Simulation summary

delta-Ni2Al3, uniaxially strained by -3% along [11-20] by HSE06 hybrid DFT → lowest optical-branch frequency at the BZ center (negative for an imaginary mode) 204.3 cm⁻¹